Simulation summary

F-covered amorphous HfO2 (6.7 F atoms/nm²), reaction Hf* + 4 F* + 2 HCl(g) → Hf vacancy + HfF2Cl2(g) + 2 HF(g) at a top Hf atom (originally bonded to 5 F and 1 O), 1.19 nm² supercell by HSE06-D3(BJ)//r2SCAN+rVV10 (remark: r2SCAN+rVV10 missed its lab check on which materials etch; one patch of a glass that a learned potential made; the surface is metastable, as it has a lower form) -> overall reaction energy per removed atom 4.23 eV
clean Ru(0001), reaction [C2F3O2]* + Ru(tmm)(CO)3 → [C2F3O2]Ru(tmm)(CO)2* + CO (Ru(tmm)(CO)3 = tricarbonyl(trimethylenemethane)ruthenium) at a full inhibitor layer of CF3COOH (bound by CF3COOH → C2O2F3* + ½ H2; 6.3 per nm²), less one molecule per cell,, surface cell area 1.57 nm² by optB88-vdW//r2SCAN+rVV10 (remark: not checked against measurements; a higher saddle may lie on the way; an unconfirmed saddle) -> ETS − E(separated reactants) 2.14 eV, ETS − EIS, with the adsorbed state as initial state (IS) 2.58 eV
gaseous CaO, name: calcium monoxide by B2GP-PLYP-D3(BJ)//ωB97X-D3(BJ) (remark: not checked against measurements) -> vertical ionization energy 6.92 eV, AIE 6.70 eV, VEA 0.76 eV, EA_adiab 0.89 eV, vertical detachment energy of the anion 0.85 eV
amorphous In-Zn oxide (In:Zn = 2:1), O atom (bonded to 3 In and 1 Zn; 3.62 Å from the defect) at an O vacancy holding one H (charge -1; as H on metal; the missing O was bonded to 3 In; nearest metals In at 1.5 Å, In at 2.1 Å, In at 2.4 Å, Zn at 2.4 Å and In at 3.6 Å) by r2SCAN (remark: not checked against measurements; a learned potential made the glass; it may ionize in a larger cell; metals trap two of the electrons, and in HSE06 such forms are almost never as stable as charge +1; includes a lasting rearrangement of the glass; without the cell's charged background, about 0.2 eV higher per unit of positive charge; with the core hole its sign may differ) -> initial-state chemical shift of the O 1s binding energy from its mean in the defect-free film 0.54 eV, ΔEB(O 1s, initial state) with respect to the same site in the defect-free cell -0.25 eV
2×1-reconstructed (100) face of germanium with one hydrogen atom chemisorbed on every dimer atom, band of the symmetric C-H stretch of CH3 bonded to N (mixed with the C-H stretch of CH2 bonded to C and N; the higher in wavenumber of 2 such; one mode per cell) at the reacting site after the step Ge-H* + Hf(NEtMe)4 → Ge-Hf(NEtMe)3* + HNEtMe, 1.3 nm² surface cell by rev-vdW-DF2 (remark: the product may have lower forms) -> mean internuclear distance r of the bonds taking part in the stretch 1.108 Å
slab model of the orthorhombic Pca21 ZrO2 (011) surface (free-standing, 8 cation layers), bulk P along [001], NH3 surface density of 1 per 38 Å² on each of the two faces by r2SCAN+rVV10 (remark: not checked against measurements; it may have no barrier to the lower form; only metastable) -> cation interlayer relaxation Δd_1,2 vs. bulk (counted from the P+ surface) -19.0 %, cation interlayer relaxation Δd_2,3 vs. bulk (counted from the P+ surface) 11.3 %, cation interlayer relaxation Δd_3,4 vs. bulk (counted from the P+ surface) -3.8 %, cation interlayer relaxation Δd_4,5 vs. bulk (counted from the P+ surface) 6.0 %, cation interlayer relaxation Δd_5,6 vs. bulk (counted from the P+ surface) -5.4 %, cation interlayer relaxation Δd_6,7 vs. bulk (counted from the P+ surface) 7.8 %
HZO (HfZrO4) (Pc), Pt incorporated on the Hf sublattice, spin magnetic moments of 1 and 0 μB in charge states -1 and -2, respectively, metastable in charge state -2 by HISS (remark: such values missed their lab check) -> relaxation energy in charge state -1, from the equilibrium geometry of charge state -2 1.51 eV, relaxation energy in charge state -2, from the equilibrium geometry of charge state -1 1.56 eV
wurtzite Al0.67Sc0.33N with 8.33% Mg on the cation sublattice and 8.33% O on the anion sublattice, zero external stress, single Al28Sc16Mg4N44O4 SQS cell, concerted ferroelectric switching via layered hexagonal geometry by PBEsol (remark: not checked against measurements) -> ΔEsw (switching barrier) 50.9 meV per formula unit, reaction energy of polarization switching, E_final − E_initial, without dopant rearrangement 15.2 meV per formula unit